First-principles data

compound & symmetry & theory & longitudinal sound velocity vl (polycrystalline) [km/s] & transverse elastic wave velocity in the polycrystal [km/s] & Debye temperature derived from elastic moduli [K] & observed \\
\hline
cubic carbon (C) & Fd-3m & r2SCAN & 18.30 & 12.46 & 2270 & longitudinal speed of sound 17.5 km/s (diamond), transverse speed of sound 12.304 km/s (cubic, 0 K), Debye temperature 1860 K (diamond) \\
In3GaSbP3 & R3m & PET-OMat-S (machine-learned potential) & 4.395 & 2.464 & 271.2 & - \\